GGA-PBEsol predicts that the (100) surface of Li2TlAsS4 [I-42m] (16.5 Å film) has an ionization potential (IP) of 5.88 eV.